DFT results

Calculations on an O atom (bonded to 2 In, 1 Ga and 1 Zn; 3.01 Å from the defect) at interstitial H (charge -1; as H on metal; nearest metals In at 1.7 Å, Ga at 2.4 Å, In at 2.6 Å, In at 3.1 Å and In at 3.2 Å) in amorphous InGaZnO4 with DFT-r2SCAN (remark: such values missed their lab check; a learned potential made the glass; usually not the lowest form at this charge) yield a quadrupole coupling C_Q of ¹⁷O of 2.35 MHz and a field-gradient asymmetry η of 0.27.
With DFT-r2SCAN, we obtain for an O atom (bonded to 2 In and 2 Zn; 3.45 Å from the defect) at interstitial H (charge -1; as H on metal; nearest metals Ga at 1.5 Å, Zn at 2.5 Å, In at 2.5 Å, Ga at 3.0 Å and Zn at 3.4 Å) in amorphous In-Ga-Zn oxide (In:Ga:Zn = 1:3:2) (remark: such values missed their lab check; a learned potential made the glass; usually not the lowest form at this charge; the sign means little, as η is near 1) a quadrupole coupling C_Q of ¹⁷O of -2.07 MHz and a field-gradient asymmetry η of 0.90.
With LAK on r²SCAN geometries, we obtain for an O atom (bonded to 3 In; 3.08 Å from the defect) at an O vacancy (charge +2; the missing O was bonded to 4 In; nearest metals In at 2.2 Å, In at 2.4 Å, In at 2.4 Å, In at 2.7 Å and In at 4.0 Å) in In$_2$O$_3$ with an amorphous structure (remark: such values missed their lab check; a learned potential made the glass) a quadrupole coupling C_Q of ¹⁷O of 4.31 MHz.
Calculations on an O atom (bonded to 3 Zn; 3.76 Å from the defect) at an O vacancy (charge 0; the missing O was bonded to 1 In, 1 Ga and 2 Zn; nearest metals Ga at 1.6 Å, Zn at 1.7 Å, In at 2.4 Å, Zn at 2.6 Å and Zn at 3.3 Å) in a-InGaZnO (In:Ga:Zn = 1:1:4) with LAK on r²SCAN geometries (remark: such values missed their lab check; a learned potential made the glass) yield a quadrupole coupling C_Q of ¹⁷O of -3.59 MHz.
With HSE06 on r²SCAN geometries, we obtain for an O atom (bonded to 2 In and 2 Zn at 1.96 to 2.30 Å) in non-crystalline In-Zn oxide of metal composition In:Zn = 1:5 (defect-free, quenched sample 2) (remark: such values missed their lab check; a learned potential made the glass) a quadrupole coupling C_Q of ¹⁷O of 1.78 MHz.
Calculations on an O atom (bonded to 3 In and 1 Ga at 1.85 to 2.36 Å) in a-InGaZnO (In:Ga:Zn = 2:1:1) (defect-free, quenched sample 3) with HSE06 on r²SCAN geometries (remark: such values missed their lab check; a learned potential made the glass) yield a quadrupole coupling C_Q of ¹⁷O of -2.60 MHz.
Calculations on an O atom (bonded to 1 In, 1 Ga and 1 Zn; 3.82 Å from the defect) at interstitial H (charge +1; as a hydroxyl; nearest metals Zn at 2.3 Å, Zn at 2.6 Å, Zn at 2.6 Å, In at 2.7 Å and In at 2.8 Å) in a-InGaZnO (In:Ga:Zn = 1:1:2) with DFT-r2SCAN (remark: such values missed their lab check; a learned potential made the glass) yield a quadrupole coupling C_Q of ¹⁷O of 5.77 MHz and a field-gradient asymmetry η of 0.28.
Calculations on an O atom (bonded to 1 Ga and 2 Zn; 3.86 Å from the defect) at an O vacancy (charge +2; the missing O was bonded to 3 In and 1 Zn; nearest metals In at 2.1 Å, Zn at 2.1 Å, In at 2.3 Å, In at 2.7 Å and In at 3.3 Å) in amorphous In-Ga-Zn oxide (In:Ga:Zn = 2:1:2) with DFT-r2SCAN (remark: such values missed their lab check; a learned potential made the glass) yield a quadrupole coupling C_Q of ¹⁷O of 2.40 MHz and a field-gradient asymmetry η of 0.47.
With LAK on r²SCAN geometries, we obtain for an O atom (bonded to 2 In and 1 Ga; 3.55 Å from the defect) at an O vacancy (charge +2; the missing O was bonded to 1 In, 1 Ga and 2 Zn; nearest metals Zn at 2.3 Å, Zn at 2.3 Å, Ga at 2.9 Å, Ga at 3.2 Å and In at 3.7 Å) in a-InGaZnO (In:Ga:Zn = 4:2:3) (remark: such values missed their lab check; a learned potential made the glass; includes a lasting rearrangement of the glass) a quadrupole coupling C_Q of ¹⁷O of 5.48 MHz.
With DFT-r2SCAN, we obtain for an O atom (bonded to 4 In at 2.10 to 2.32 Å) in non-crystalline In-Ga oxide of metal composition In:Ga = 1:1 (defect-free, quenched sample 4) (remark: such values missed their lab check; a learned potential made the glass; the sign means little, as η is near 1) a quadrupole coupling C_Q of ¹⁷O of -1.41 MHz and a field-gradient asymmetry η of 0.91.
Calculations on an O atom (bonded to 2 Ga and 1 Zn at 1.82 to 1.98 Å) (the higher in coupling of 2 such) in non-crystalline Ga-Zn oxide of metal composition Ga:Zn = 1:1 (defect-free, quenched sample 2) with DFT-r2SCAN (remark: such values missed their lab check; a learned potential made the glass) yield a quadrupole coupling C_Q of ¹⁷O of 5.50 MHz and a field-gradient asymmetry η of 0.43.
Calculations on an O atom (bonded to 1 Ga and 2 Zn at 1.85 to 1.93 Å) in non-crystalline Ga-Zn oxide of metal composition Ga:Zn = 1:5 (defect-free, quenched sample 2) with LAK on r²SCAN geometries (remark: such values missed their lab check; a learned potential made the glass) yield a quadrupole coupling C_Q of ¹⁷O of 3.32 MHz.
With DFT-r2SCAN, we obtain for an O atom (bonded to 3 Ga; 3.88 Å from the defect) at interstitial H (charge +1; as a hydroxyl; nearest metals Ga at 2.4 Å, Ga at 2.4 Å, In at 2.9 Å, In at 3.1 Å and Ga at 3.1 Å) in a-InGaZnO (In:Ga:Zn = 2:2:1) (remark: such values missed their lab check; a learned potential made the glass) a quadrupole coupling C_Q of ¹⁷O of 5.95 MHz and a field-gradient asymmetry η of 0.43.
Calculations on an O atom (bonded to 3 Ga; 2.48 Å from the defect) at an O vacancy (charge 0; the missing O was bonded to 3 Ga; nearest metals Ga at 1.6 Å, Ga at 1.6 Å, Ga at 2.3 Å, Ga at 3.3 Å and Ga at 3.7 Å) in non-crystalline Ga-Zn oxide of metal composition Ga:Zn = 5:1 with DFT-r2SCAN (remark: such values missed their lab check; a learned potential made the glass) yield a quadrupole coupling C_Q of ¹⁷O of 5.11 MHz and a field-gradient asymmetry η of 0.81.
With DFT-r2SCAN, we obtain for an O atom (bonded to 4 In; 3.21 Å from the defect) at an O vacancy (charge +2; the missing O was bonded to 2 In and 1 Zn; nearest metals Zn at 2.0 Å, In at 2.4 Å, In at 2.5 Å, In at 3.4 Å and In at 3.5 Å) in a-InGaZnO (In:Ga:Zn = 5:1:3) (remark: such values missed their lab check; a learned potential made the glass) a quadrupole coupling C_Q of ¹⁷O of -2.67 MHz and a field-gradient asymmetry η of 0.40.
With HSE06 on r²SCAN geometries, we obtain for an O atom (bonded to 1 In and 3 Zn; 2.83 Å from the defect) at interstitial H (charge -1; as a hydroxyl; nearest metals Zn at 2.3 Å, Zn at 2.5 Å, In at 2.8 Å, In at 2.8 Å and Zn at 2.9 Å) in a-InGaZnO (In:Ga:Zn = 3:1:2) (remark: such values missed their lab check; a learned potential made the glass; it may ionize in a larger cell; metals trap two of the electrons, and in HSE06 such forms are almost never as stable as charge +1) a quadrupole coupling C_Q of ¹⁷O of 1.83 MHz.